compound & case & method & remark & I$_{IR}$ per cell (E ⊥ surface) [km/mol] \\
\hline
α-cristobalite SiO$_2$(101) surface with 4.9 single silanol groups per nm² & band of the symmetric C-H stretch of CH3 bonded to Si (3 modes per cell) at the reacting site before the step O-SiMe3* + MgCp2 → O-Mg(C5H5)* + Si(C5H5)Me3 (earlier: SiMe3(NMe2) binds at O-H and loses NMe2 as HNMe2), 1.6 nm² per periodic cell & DFT (PBEsol) & not checked against measurements & 1.6 \\